Computed values

MgAlSbTe [Pc, No. 7]; r2SCAN+rVV10; crystal density: 4.00 g cm⁻³; decomposition energy ΔEd (compound minus competing phases): 50 meV atom⁻¹; atomization energy per atom: 3.30 eV atom⁻¹
Ti3Hg2C2 [R-3m, No. 166]; r2SCAN; ΔHf: -0.71 eV atom⁻¹
orthorhombic SBT(100) [Cmc2_1, No. 36]; r2SCAN; VBM depth below vacuum: 7.67 eV
Ra2P [R-3m, No. 166]; r2SCAN+D4; crystal density: 4.89 g cm⁻³; decomposition energy ΔEd (compound minus competing phases): 9 meV atom⁻¹; N(EF): 0.46 per eV per atom
YRu2P2 [I4/mmm, No. 139]; r2SCAN; total magnetic moment per atom: 0.00 μB per atom
YTc2 [Fd-3m, No. 227]; r2SCAN; bulk modulus: 176 GPa
ThHf2O6 [C2/m, No. 12]; HSE06; calculated min. direct gap: 6.72 eV; crystal density: 8.71 g cm⁻³; decomposition energy ΔEd (compound minus competing phases): 49 meV atom⁻¹
V2O5 (vanadium(V) oxide) [Ama2, No. 40]; r2SCAN; bulk modulus: 47 GPa; vs experiment: V2O5 (Pmmn): bulk modulus 50 GPa
RbCrO2 [R-3m, No. 166]; r2SCAN; largest atomic magnetic moment: 2.49 μ_B; magnetic polarization J: 0.00 T; energy gain of the FM state over the most stable alternative spin configuration: -1 meV per magnetic atom
cubic BTO(211); r2SCAN+rVV10; VBM depth below vacuum: 6.23 eV
CaSnF6 [P2_1/c, No. 14]; rev-vdW-DF2; crystal density: 3.34 g cm⁻³; decomposition energy ΔEd (compound minus competing phases): -86 meV atom⁻¹
LaScW3O12 [P-1], no spin; r2SCAN; calculated VBM–CBM gap: 4.16 eV